Computed values

| crystal | system | theory | remark | result |
|---|---|---|---|---|
| CH<sub>3</sub>C(CH)NC(CH<sub>3</sub>)(O)O(ads) → CH<sub>3</sub>C(CH)NC(CH<sub>3</sub>)O(ads) + O(ads) on the Cu(111) surface | - | harmonic transition-state theory on optB88-vdW//rev-vdW-DF2 | the same calculation in rev-vdW-DF2 missed its lab check on barriers | log10(k<sub>f</sub>/s⁻¹) at 200 °C 11.3; log10(k<sub>f</sub>/s⁻¹) at 300 °C 11.6; log10(k<sub>f</sub>/s⁻¹) at 400 °C 11.8; log10(k<sub>rev</sub>/s⁻¹) at 300 °C, per site at unit coverages 4.7 |
| methyl-functionalized amorphous SiO<sub>2</sub> (model of SiOCH) with 2.8 Si-CH<sub>3</sub>/nm² and 1.4 OH/nm² | reaction C-H* + RuO4 → C-(RuO4·H)* at a full inhibitor layer of acetic acid (bound by AcOH + OH* → C2H3O2* + H2O; 0.7 per nm²), 1.45 nm² supercell | ωB97M-V//r²SCAN+rVV10 | not checked against measurements; one patch of a glass that a learned potential made; the slab may have a lower form | final-state energy with products adsorbed, relative to reactants at infinite separation -2.14 eV |